Simulation summary

Formula, Symmetry, System, Theory, Remark, Result
BAs (F-43m) with Ge on 3.12% of the As sites (1.1×10²¹ cm⁻³), -, "periodic array of neutral dopants, at the undoped r2SCAN lattice, no spin-orbit coupling", r2SCAN meta-GGA, not checked against measurements, "Fermi level depth below the valence band maximum (undoped host, rigid-band approximation, same hole concentration) 0.391 eV; Fermi-level DOS of the undoped crystal in the rigid-band approximation (RBA) at the same hole density p 4.7e+21 per eV per cm³"
ordered Ga0.125Al0.875N, Cm, "point defect Pd(Ga), ordered alloy", r2SCAN meta-GGA, the spin is unsure, μ_Pd in the PAW sphere at defect charge state q = +2 0.39 Bohr magnetons; μ_Pd in the PAW sphere at defect charge state q = +1 0.80 Bohr magnetons; μ_Pd in the PAW sphere at defect charge state q = 0 1.33 Bohr magnetons; μ_Pd in the PAW sphere at defect charge state q = -1 1.05 Bohr magnetons; μ_Pd in the PAW sphere at defect charge state q = -2 0.59 Bohr magnetons
Ru(10-10) with 1.1 Cl per nm² on its terrace, -, "etch step *RuO + *Cl → RuOCl(g) (the Ru is an adatom, and takes Cl from the terrace), 0.92 nm² cell", r2SCAN+rVV10, not checked against measurements; r2SCAN+rVV10's magnetism here may be an artefact; the saddle may be that of another motion, "ΔE‡ 0.44 eV; E_a,rev (from the adsorbed products) 0.48 eV"
α-cristobalite SiO2(101) with 4.9 NH2 per nm², -, "reaction N-H* + SiH2(NEt2)2 → N-SiH2(NEt2)* + HNEt2 (first ligand exchange), 1.63 nm² cell", RPBE//r2SCAN+rVV10, "r2SCAN+rVV10 missed its lab check on barriers; the surface is metastable, as it has a lower form", "energy barrier relative to the adsorbed reactants 1.35 eV; saddle-point energy relative to the reactant asymptote 1.99 eV; reverse barrier from an intermediate 1.62 eV; overall barrier E_b (biggest climb from any state to a downstream state, up to and including desorption) 1.99 eV"
Ge(111) surface with each topmost Ge atom bonded to one H atom, -, "etch step (*Ge)SiCl3 + H2O(g) → *GeH + SiCl3(OH)(g) (H2O breaking the last Si-Ge back bond), simulation box with 1.25 nm² in-plane area", r2SCAN+rVV10, this method missed its lab check on barriers, "activation barrier relative to the adsorbed reactants 1.58 eV; saddle-point energy relative to the separated-reactant asymptote 1.36 eV; reverse barrier height measured from the adsorbed product state 2.16 eV; max(E_later − E_earlier) over all pairs of states on the reaction pathway, desorption included 1.58 eV"
a single Ni adatom on Ir(110), -, -, transition-state theory on PBEsol, "the same calculation in r2SCAN+rVV10 missed its lab check on barriers; the prefactor is assumed, and may be tenfold off", exchange rate per path with a surface atom at 25 °C 9.7e-12 s⁻¹; exchange rate per path with a surface atom at 100 °C 4.7e-07 s⁻¹; exchange rate per path with a surface atom at 250 °C 0.10 s⁻¹; exchange rate per path with a surface atom at 400 °C 92 s⁻¹
clean (0001)-oriented α-Al2O3 surface, -, "N atom (bonded to 2 C and Al, and to Al of the surface; one of 3 alike) of intact adsorbed Al(NMe2)3, areal coverage of 0.73 per square nanometer", r2SCAN ΔSCF on r2SCAN+rVV10 geometries, "not checked against measurements; partly dissociated, with a bond stretched by over 18%", E_b(N 1s) − E_b(1s of N bonded to 2 C and Al in gaseous Al(NMe2)3) 0.38 eV; initial-state part of the N 1s shift (relative to N bonded to 2 C and Al in gaseous Al(NMe2)3) 1.29 eV; final-state (screening) part of the N 1s shift (relative to N bonded to 2 C and Al in gaseous Al(NMe2)3) -0.91 eV
transition state for inward diffusion of Cl at Ti5Si3(0001) with mixed Si/Ti termination, -, "Cl areal density 2.1 nm⁻², path endpoints: lowest-energy sites on the surface and up to 2.15 Å below it", rev-vdW-DF2, -, "Cl local-mode frequency, lower of two normal to the migration path, host frozen 388 cm⁻¹; Cl vibrational frequency (higher of two transverse modes, frozen lattice) 389 cm⁻¹"
TiI4* → TiI3* + I* step on Si-terminated C54-TiSi2(111) at an I precoverage of 5.9 nm⁻², -, slab area 1.36 × 10⁻¹⁴ cm² per cell, optB88-vdW//rev-vdW-DF2, "the same calculation in rev-vdW-DF2 missed its lab check on clean surfaces' barriers; the layer has a lower arrangement that the search missed; the surface itself rearranges; only an estimate, as no saddle converged", transition-state energy relative to the adsorbed reactant 2.89 eV; transition-state energy relative to the gas-phase reactant 2.09 eV
Si–Ge bond cleavage in SiH3-GeH3 (a cluster model of SiGe) by NH2O⁻ in aqueous solution, -, "3 additional explicit water molecules, 1 M etchant, associative mechanism", ωB97M-V/SMD//B3LYP-D4, this method missed its lab check; the change with temperature is unreliable; ωB97M-V's barriers for Ge and SiGe are far above those from measured etch rates, Gibbs energy of activation at 80 °C taken as the largest increase from the reactants or any preceding minimum 52.8 kJ mol⁻¹; base-10 logarithm of the per-bond Eyring rate in s⁻¹ at 80 °C and an etchant concentration of 1 mol L⁻¹ 5.1
4H-SiC, -, "point defect Ca(Si), 4H polytype, charge -1, spin 1/2, on the quasi-cubic site of Si, about Cs symmetry, nucleus: C with 4 Si at 1.87 to 1.90 Å, 2.73 Å from the atom with the most spin, mean of 2 alike", r2SCAN on HSE06 geometries, -, integrated spin magnetization in the atom's Voronoi volume 0.055 electrons
amorphous indium-zinc oxide (1:2 In:Zn), -, "Zn atom (bonded to 4 O at 1.93 to 2.03 Å), defect-free, melt-quenched sample 6", r2SCAN with semicore states, such values missed their lab check; a learned potential made the glass, ⁶⁷Zn quadrupole coupling C_Q (eQV_zz/h) 18.1 MHz
cubic BAs, F-43m, "vanadium (V, which isn't a vacancy) on B's site, net spin 2 μB at charge 0 and 3 μB at charge -1, in a metastable form at charge -1", HSE06 hybrid DFT, "such barriers missed their lab check, and real ones can be far lower", classical barrier for electron capture at charge state 0 (configuration-coordinate diagram) 0.00 eV; electron capture barrier from Marcus theory (initial charge state 0) 0.00 eV; Marcus activation energy for hole capture by the defect in charge state -1 2.05 eV
clean rutile SnO2(110), -, "ordered monolayer of the phosphonic acid C6H6F9O3P (R-PO(OH)2 → RPO3H* + H*, R = 1H,1H,2H,2H-perfluorohexyl, H* on a surface anion), 2.33 molecules/nm², 1 per cell", r2SCAN+rVV10 on rev-vdW-DF2 geometries, "not checked against measurements; sensitive to the slab's thickness; protons moved, so the layer isn't quite the equation's product", "ΔE_rxn per molecule (vs uncoated surface + gas, negative if favourable) -4.81 eV"
m-HfO2, -, "C(O)-La(Hf) associate, charge -2, spin 1/2, on the O site with 4 Hf at a mean 2.20 Å, about C1 symmetry, nucleus: O with 4 Hf at 2.09 to 2.34 Å, 2.65 Å from the atom with the most spin", HSE06 hybrid DFT, "the sign means little, as η is near 1", ¹⁷O C_Q -0.85 MHz; EFG asymmetry (V_xx − V_yy)/V_zz 0.96
SrF2, Fm-3m, "C1 fluorite lattice, fully relaxed shear along [110] on the (001) plane", RPBE, -, true shear stress at a shear strain of 21% 3.55 GPa
Al2Sc, Fd-3m, "freestanding nanowire (growth direction [110], diameter 0.8 nm), longitudinal transport at 300 K, one 15-atom Al10Sc5 unit per period", r2SCAN meta-GGA, "not checked against measurements; magnetic here, unlike the bulk, perhaps spuriously; very sensitive to the Fermi level", "ballistic conductance G_b 1.09 G₀; Sharvin conductance per unit cross section G_Sh/A 0.167 ×10¹⁵ S/m²; bulk-normalized ballistic conductance per area 0.306; conductivity ratio σ/σ_bulk assuming equal, constant relaxation times 0.209; majority-spin fraction of the ballistic conductance 35 %"
amorphous indium-zinc oxide (2:1 In:Zn), -, "O atom (bonded to 3 In and 1 Zn at 2.02 to 2.19 Å), defect-free, melt-quenched sample 6", LAK on r2SCAN geometries, "such values missed their lab check; a learned potential made the glass; the sign means little, as η is near 1", ¹⁷O NMR quadrupolar coupling parameter C_Q -1.59 MHz
perovskite BaZrO3 with 1 Al for Zr and 1 F for O in 8 formula units, -, "lowest arrangement found, stress-free, space group P4, pseudocubic axes a ≤ b ≤ c", DFT (PBEsol), not checked against measurements; its symmetry isn't settled; includes local shifts around the defects, mean Zr polar displacement along the a axis 0.000 Å; polar displacement parallel to b averaged over zirconium sites 0.000 Å; avg. Zr polar shift ∥ c 0.037 Å; polarization estimated from nominal ionic charges 2.7 μC/cm2
reaction AlH(N(CH3)2)2* → AlH(N(CH3)2)* + N(CH3)2* on Al-terminated D023-ZrAl3(110), -, -, RPBE//rev-vdW-DF2, this method puts whole depositions too far uphill, ΔE of reaction with adsorbates at infinite separation -0.10 eV
Ru2Al3, I4/mmm, "Os2Al3-type, uniaxial tension along [110], other stress components relaxed", r2SCAN meta-GGA, past the first instability in r2SCAN, ρv² of the slowest elastic wave at 10% elongation 8.1 GPa; ρv² of the slowest elastic wave at 12.5% elongation -16.2 GPa; ρv² of the slowest elastic wave at 20% elongation -31.6 GPa
"layered hexagonal phase of AlN containing zinc at 8.33% and hafnium at 8.33% of the cation sites, constrained to stay flat", -, "wz (0001) in-plane lattice, ε_∥ = +2%, 1 SQS, Al40Zn4Hf4N48", r2SCAN meta-GGA, not checked against measurements, energy relative to the wurtzite film 235.3 meV per formula unit
gas-phase insertion TaH3Cp2 + SiHCl → TaH2(SiH2Cl)Cp2, -, -, transition-state theory with Eckart tunneling on ωB97M-V//ωB97X-D3(BJ), "this method missed its lab check on rates; in ωB97M-V at 300 °C it's limited by collisions, so only an upper bound; overstated, as the saddle lies below the reactants; may be far slower at low pressure", decadic logarithm of the fraction of reactive collisions in the infinite-pressure limit at 100 °C 0.0; decadic logarithm of the fraction of reactive collisions in the infinite-pressure limit at 200 °C 0.0; decadic logarithm of the fraction of reactive collisions in the infinite-pressure limit at 300 °C 0.0; decadic logarithm of the fraction of reactive collisions in the infinite-pressure limit at 400 °C -0.1
"hydroxylated β-Ga2O3(010), with 5.8 terminal OH and 5.8 bridging OH per nm²", -, "O atom (in HO2; bonded to O, and to Ga of the surface; accepting an H bond from O) of the adsorbed product of the step OH* + H2O2 → OOH* + H2O, coverage 0.73 per nm²", r2SCAN ΔSCF on r2SCAN+rVV10 geometries, "its lab check passed, but had no case like this; the product may have lower forms; less sure, as electrons probably drifted into a level that the hole pulls down", binding energy E_b of the oxygen 1s level with respect to the vacuum level of the surface without adsorbates (calibrated to one measured line) 537.36 eV; O 1s binding energy shift relative to the substrate peak 1.62 eV; final-state (screening) contribution to the O 1s binding energy shift from the substrate line 0.63 eV